Computed values

Formula  Space group  Case  Method  Volume [Å³ per atom]
AsMg2P7  P1  +1% biaxial strain in the (001) plane  PBEsol  20